A Na interstitial in alpha-quartz SiO2 [No. 154] (N↑ − N↓ equivalent to 0 μB at q = +1 and 1 μB at q = 0) was studied in HISS (remark: one charge is never the lowest (negative U); one vibration describes it poorly; from an extrapolated curve; such values missed their lab check), where its mean number of phonons emitted (Huang–Rhys factor) on relaxing in charge state 0 from the charge +1 geometry equals 110.

A native O interstitial in bixbyite In2O3 [No. 206] (N↑ − N↓ equivalent to 0 μB at q = +2 and 1 μB at q = +1, higher-lying local minimum at q = +2) was studied in r2SCAN (remark: one vibration describes it poorly; one charge would lose its carrier to a band; from an extrapolated curve; such values missed their lab check), where its mean number of phonons emitted (Huang–Rhys factor) on relaxing in charge state +2 from the charge +1 geometry equals 22 and its mean number of phonons emitted (Huang–Rhys factor) on relaxing in charge state +1 from the charge +2 geometry equals 110.

A defect pair of a vacancy on the O sublattice and a H interstitial in InGaZnO4 [No. 10] (cation-ordered structure, O site coordinated by 3 In + 1 Zn, average distance 2.12 Å, total magnetic moment 1 μB for q = +2 and 0 μB for q = +1, metastable configuration for q = +1) was studied in HISS (remark: one charge is never the lowest (negative U); the pair isn't bound at some charges; one vibration describes it poorly; such values missed their lab check), where its mean number of phonons emitted (Huang–Rhys factor) on relaxing in charge state +2 from the charge +1 geometry equals 64, its effective phonon energy ħΩ in charge state +2, along the +2/+1 configuration coordinate equals 20 meV, its mean number of phonons emitted (Huang–Rhys factor) on relaxing in charge state +1 from the charge +2 geometry equals 45, its effective phonon energy ħΩ in charge state +1, along the +2/+1 configuration coordinate equals 19 meV and its spectral width of the emission at T = 0 K (h⁺ capture, initial q = +1) equals 0.43 eV.

Si on N's site in wurtzite AlN [P63mc] (net spin 0 μB at charge +5 and 1 μB at charge +4, in a metastable form at charge +4) was studied in r2SCAN (remark: the same atoms are lower as another defect; it has rearranged away from the named sites; one charge is never the lowest (negative U); an unsure charge correction; one vibration describes it poorly; such values missed their lab check), where its mean number of phonons emitted (Huang–Rhys factor) on relaxing in charge state +5 from the charge +4 geometry equals 43, its effective phonon energy ħΩ in charge state +5, along the +5/+4 configuration coordinate equals 43 meV, its mean number of phonons emitted (Huang–Rhys factor) on relaxing in charge state +4 from the charge +5 geometry equals 52 and its effective phonon energy ħΩ in charge state +4, along the +5/+4 configuration coordinate equals 25 meV.